DFT results

Compound	Symmetry	System	Theory	Mean outward shift of the defect site's first shell of neighbours [Å]	Largest shift of a host atom [Å]
calcium nitride bromide (Ca2NBr)	R-3m, no. 166	neutral V_N, 28-atom cell	r2SCAN	0.150	0.152
Sr2PAt	R-3m	neutral At-on-P antisite, 28-atom cell	r2SCAN	0.349	0.353
SnGe6Se3Te4	Cm, no. 8	neutral V_Se (site 1 of 3), 42-atom cell	rVV10	-0.106	0.307
Ti8C4NO3	R-3m	neutral N-on-C antisite (site 2 of 2), 32-atom cell	r2SCAN	0.009	0.033